Simulation summary

PbInNpCl6 in P-31c by r2SCAN+U -> site-resolved magnetic moment (Np) 3.71 Bohr magnetons